crystal & symmetry & case & method & remark & result \\
\hline
hydroxylated (001) face of monoclinic-phase ZrO$_2$ with bridge-bonded OH at an areal density of 7.5 nm⁻² & - & band of the O-H stretch of OH bonded to two Zr (one mode per cell) at the reacting site before the step O-H* + SiMe3(NMe2) → O-SiMe3* + HNMe2, 1.1 nm² cell & rev-vdW-DF2 & - & mean bond distance of the stretching bonds 0.972 Å \\
orthorhombic nickel monosilicide & Pnma, orthorhombic & randomly distributed Mg_Si substitutional defects, 3.1 per 100 lattice sites, or 6% of the Si sites, atoms at rest, averaged over directions & PBEsol + Kubo-Greenwood & over 15% unsure, as the sampled cells differ & electrical resistivity in the T → 0 limit 22.7 uOhm cm; ρ$_{res}$/c (c = defect concentration) 7.3 μΩ cm per % of sites \\